First-principles data

crystal & system & theory & remark & solution energy (taking up bixbyite Dy2O3 and giving off monoclinic HfO2) [eV per Dy] \\
\hline
a free-standing (001) film of 6 cation layers cut from polar orthorhombic (Pca21) HfO2 & polar axis c, 1×2 cell, with 2 × (OH⁻ added on the positive face and H⁺ added on the negative face), doped with 2 Dy for Hf and 1 O vacancy per 52 Å² cell, dopants in the outermost cation layer at the polarization's positive face & r2SCAN+rVV10 & not checked against measurements; includes a lasting rearrangement of the host & -0.307 \\